formula	case	functional	remark	result
surface reaction Co(CO)2(NO)_ads → Co(CO)(NO)_ads + CO_ads over Co(0001)	-	optB88-vdW//rev-vdW-DF2	this method puts whole depositions too far uphill; a ligand is bound by another atom than usual	reaction energy at infinite separation of the adsorbed species -0.23 eV
W(110) bearing 3.5 terrace F per nm²	etch step *WOF2 + *F → WOF3(g) (the W is an adatom, and takes F from the terrace), lateral cell area of 1.13 nm²	r2SCAN+rVV10	not checked against measurements; the open-shell product is less sure	reaction energy to the separated products 5.02 eV; energy change on desorption of the gaseous product 5.01 eV; negative of the adsorption energy of the gaseous product in its most stable adsorbed form found 5.11 eV
COOH* → COH* + O* on Ir(111)	-	RPBE//rev-vdW-DF2	not checked against measurements	reaction energy at infinite separation of the adsorbed species 0.35 eV
surface reaction CH2NH_ads → CH2_ads + NH_ads over Mo(111)	-	rev-vdW-DF2	not checked against measurements	reaction energy at infinite separation of the adsorbed species -0.45 eV
cleavage of iodine from surface-bound AlI3, with AlI2 and I both staying adsorbed, on θ-CuAl2(001) terminated by aluminum	-	r2SCAN+rVV10//rev-vdW-DF2	this method puts whole depositions too far uphill	reaction energy at infinite separation of the adsorbed species -0.27 eV
amorphous Al2O3 with 7.2 OH per nm²	reaction O-H* + Hf(MeCp)2Me(OMe) → O-Hf(MeCp)2Me* + MeOH (Hf(MeCp)2Me(OMe) = methoxo(methyl)bis(methylcyclopentadienyl)hafnium), 2.22 nm² cell	rev-vdW-DF2//r2SCAN+rVV10	not checked against measurements; one patch of a glass that a learned potential made; the slab has a lower form	ΔE_rxn (separated reactants → adsorbed products) -1.25 eV; ΔEr for non-interacting reactants going to non-interacting products -0.72 eV; gaseous product desorption energy 0.53 eV
carbon-bridged OSG (SiCOH) with bridging CH2:O = 1:3 (model Si32C16O48H32)	reaction Si-C + H2 → Si-H + H-C of one molecule with one Si-C bond, scission of a representative 1.86 Å bond, with 2 O and 2 C around the attacked silicon and 2 H and 2 Si around the leaving carbon, whose other bonds lie 107°, 110° and 115° from it	r2SCAN on r2SCAN+rVV10 geometries	the same calculation in r2SCAN+rVV10 missed its lab check on reaction energies; the glass is a bond-switching model	net reaction energy E_rxn (reference: molecule in vacuum and empty glass matrix, negative values favorable) 0.95 eV
CHNH* -> CNH* + H* on δ-Ni2Si(100) with Ni termination, in the b < a < c setting	-	rev-vdW-DF2	not checked against measurements	reaction energy at infinite separation of the adsorbed species 0.32 eV